Formula & Symmetry & Case & Theory & Result \\
\hline
NbRh₂ & Cmcm & cell parameters taken from WRh₂ & HSE06 hybrid DFT & density of states within about 0.2 eV of the Fermi level 0.588 states/eV per atom \\
ZrNb₂C & Cmmm & - & r2SCAN meta-GGA & density of states within about 0.2 eV of the Fermi level 0.554 states/eV per atom; mean Fermi velocity 3.521 10⁵ m/s; Drude plasma energy (mean over directions) 3.966 eV; resistivity times mean free path, ρλ (mean over directions) 14.64 10⁻¹⁶ Ω m² \\